Calculated properties

Boltzmann equation in PET-MAD, on a structure that the potential relaxed and DFT didn't run on SnAs3 [Pnnm], temperature: 300 finished: share of the lattice thermal conductivity that is tunnelling between modes at 300 K by the Boltzmann equation in a learned potential = 0.67 %, share of the heat-carrying phonons' scattering that is by four-phonon collisions at 300 K by the Boltzmann equation in a learned potential = 9.6 %, free path beyond which half of the heat is carried at 300 K by the Boltzmann equation in a learned potential = 59.7 nm, lattice thermal conductivity along a at 300 K by the Boltzmann equation in a learned potential = 2.02 W/(m K), lattice thermal conductivity along b at 300 K by the Boltzmann equation in a learned potential = 4.30 W/(m K), lattice thermal conductivity along c at 300 K by the Boltzmann equation in a learned potential = 21.65 W/(m K)